First-principles data

[r²SCAN+rVV10] amorphous SiO₂ with 4.1 OH/nm², reaction O-H* + Ru(EtCp)2 → O-Ru(EtCp)* + EtCpH (Ru(EtCp)2 = bis(ethylcyclopentadienyl)ruthenium) at a full inhibitor layer of trimethoxy(phenyl)silane (bound by SiPh(OMe)3 + H* → SiC8H11O2* + CH4O; 2.1 per nm²), less one molecule per cell,, lateral cell area: 1.45 nm² (remark: one patch of a glass that a learned potential made; the reference layer relaxed to a lower form; the slab has a lower form): reacting H-C distance at the transition state = 1.14 Å, reacting Ru-O distance at the transition state = 2.86 Å, reacting O-H distance at the transition state = 1.73 Å, TS Ru–C distance (reacting, shortest of 5) = 2.17 Å, reacting Ru-C distance at the transition state, longest of 5 = 2.43 Å